At the r²SCAN+SOC level, AgIn3Te4 (P-4m2) shows a valence-band spin splitting of 7 meV, a valence-band spin-splitting strength αv of 0.23 eV Å, a conduction-band spin splitting Δc of 0.00 meV and a spin-splitting parameter α of the conduction band of 0.27 eV Å.

At the DFT-r2SCAN level, Mn2U2C3 (C2/m, #12) shows a size of the spin moment per manganese atom with spin-orbit interaction included of 1.78 μB.

At the DFT-r2SCAN level, Chevrel-phase Mo6CeSe8 shows a mean Ce Bader volume of 21.5 Å³, a mean Mo Bader volume of 14.2 Å³ and a mean Se Bader volume of 26.2 Å³.

At the DFT-r2SCAN level, TiNb4Mo3 (Pmmm) shows a main component Vzz of the EFG tensor at Ti of -0.60 ×10²¹ V/m², a (Vxx − Vyy)/Vzz at the Ti site of 0.05, a Ti quadrupolar coupling magnitude of 3.59 MHz and a frequency of the uppermost Ti NQR line of 0.770 MHz.

According to DFT-r2SCAN, NiY2As (Amm2, #38) has a bulk resistivity times mean free path along the axis where the product is largest of 35.1 ×10⁻¹⁶ Ω m².

At the r²SCAN+SOC level, C6H8CdClO3P (C2/c) shows a valence-band spin splitting of 0.00 meV, a valence-band spin-splitting strength αv of 0.00 eV Å, a conduction-band spin splitting Δc of 0.00 meV and a spin-splitting parameter α of the conduction band of 0.00 eV Å.

At the DFT-r2SCAN level, BaGe6 (Cmcm, #63) shows a first-neighbor distance r(Ge–Ge) of 2.52 Å and a shortest Ba–Ge bond length of 3.34 Å.

According to DFT-r2SCAN, Cs2NaRh3F12 (R-3m) has a Na quadrupolar coupling magnitude of 0.540 MHz, a frequency of the uppermost Na NQR line of 0.270 MHz, a main component Vzz of the EFG tensor at Rh of -11.9 ×10²¹ V/m² and a (Vxx − Vyy)/Vzz at the Rh site of 0.03.

At the DFT-HSE06 level, ScCoRbCl6 (C2, #5) shows a size of the largest magnetic moment inside any cobalt atomic sphere of 2.69 μB.

At the r²SCAN+rVV10 level, SiSe (C2) shows an incompressibility of 25 GPa.

According to DFT-r2SCAN, RuCaSrO4 (I4mm, #107) has a bare plasma frequency ωpl of 2.50 eV, a Fermi velocity vF (rms) of 3.73 ×10⁵ m/s, an interconnect figure of merit ρλ of 31.9 ×10⁻¹⁶ Ω m², a lowest plasma frequency ωp of 0.64 eV, a largest principal plasma frequency of 3.03 eV and a ρλ product along the best axis of 22.1 ×10⁻¹⁶ Ω m².

At the DFT-r2SCAN level, Sn7Pt2La3 (Cmmm, #65) shows a bare intraband plasma frequency ħω_p of 3.35 eV, a minimum Drude plasma frequency over polarization directions of 2.22 eV, a lowest plasmon energy of 12.89 eV, a localized surface plasmon resonance quality factor −ε1/ε2 at 633 nm of 0.12, a total solar absorptance of an opaque surface of 40 % and a luminous transmittance of a 10 nm thick film of 21 %.

According to DFT-r2SCAN, In3ZnLa4 (P4/mmm, #123) has a cell volume per atom of 29.8 Å³ per atom.

At the r²SCAN+rVV10 level, C6H16I4N2Pb (P21/c, #14) shows an average Bader charge of N of -1.13 e, an average Bader charge of H of 0.22 e, an average Bader charge of Pb of 1.02 e, an average Bader charge of C of 0.04 e and an average Bader charge of I of -0.61 e.

At the r²SCAN+rVV10 level, Y7NBr12 (R-3, #148) shows a shortest Y–N bond length of 2.42 Å and a shortest Y–Br bond length of 2.83 Å.

According to DFT-r2SCAN, Al3Ca3P (P21/m, #11) has an average Bader charge of Ca of 1.36 e, an average Bader charge of Al of -0.65 e and an average Bader charge of P of -2.14 e.